Simulation summary

* (111) surface of iridium with 25% of its fcc hollows occupied by oxygen in a 2×2 superstructure, surface Ir atom (bonded to 9 Ir, and to Si of the adsorbate; 1.2 Å below the adsorbate-free surface's top heavy atom) beside intact adsorbed SiCl2, areal coverage of 0.98 per square nanometer: RPBE ΔSCF on r2SCAN+rVV10 geometries (remark: its lab check passed, but had no case like this; a bond of the surface opens) core-level Ir 4f7/2 binding energy (from the Fermi level, calibrated to one measured line) 60.57 eV, core-level Ir 4f7/2 binding-energy shift (relative to the substrate's own line) -0.23 eV